TiWO5 [Pmn21] | PBEsol | longest center-to-vertex distance in the O coordination polyhedron: 1.993 Å